Calculated properties

According to r2SCAN+rVV10, the (110) face of ZnBeSi₂N₄ (Pc, #7) (remark: may be polar) has a surface energy σ of 2.4 J m-2.

According to r2SCAN+rVV10, the (100) face of K₂TeBr₂Cl₄ (P2₁/c, #14) has a surface energy σ of 0.2 J m-2.

According to r2SCAN+rVV10, the (123) face of CdZnSn₂As₄ (I-4, #82) (remark: may be polar) has a surface energy σ of 0.8 J m-2.

According to r2SCAN, the (011) surface of RbBePO4 (Pna21) has a surface energy σ of 0.7 J m-2.

At the r2SCAN level, the (110) surface of LaGa2Al2 (I4/mmm) shows a surface energy σ of 0.9 J m-2.

At the r2SCAN level, the (310) surface of Y5Nb2O12 (C2/m) shows a surface energy σ of 1.2 J m-2.

According to r2SCAN, the (20-1) face of Ba₁₇PbCr₁₂S₃₆ (C2, #5) (remark: may be polar) has a surface energy σ of 0.7 J m-2.

At the r2SCAN level, the (10-11) surface of Hf2GeN (P63/mmc) shows a surface energy σ of 1.5 J m-2.

At the r2SCAN level, the (10-11) face of barium magnesium tantalate (P6₃/mmc, #194) (remark: may be polar) shows a surface energy σ of 1.2 J m-2.

According to r2SCAN, the (113) face of ordered W₀.₅Mo₀.₅ (Cmmm, #65) has a surface energy σ of 3.4 J m-2.

At the PBEsol level, the (100) face of Ca₇Mg(O₂)₈ (P1, #1) shows a surface energy σ of 0.5 J m-2.

At the r2SCAN level, the (041) face of Sm₃Pd₂Ge₃ (Cmcm, #63) (remark: perhaps lowered by a distortion) shows a surface energy σ of 1.1 J m-2.

At the r2SCAN level, the (11-20) face of silver aluminium sulfide (P3m1, #156) shows a surface energy σ of 0.5 J m-2.

At the r2SCAN+rVV10 level, the (11-1) face of La₂GaN₃ (C2/c, #15) shows a surface energy σ of 1.4 J m-2.

At the r2SCAN+rVV10 level, the (110) face of Ag₄Sn₃Se₈ (P4₁32, #213) shows a surface energy σ of 0.6 J m-2.

At the r2SCAN level, the (112) surface of TaRhP (Pnma) shows a surface energy σ of 1.7 J m-2.